DFT results

With HSE06, we obtain for GeSiC2 [R3m] (+2.4% shear strain between [1-100] and [0001]) a theoretical band gap of 0.91 eV.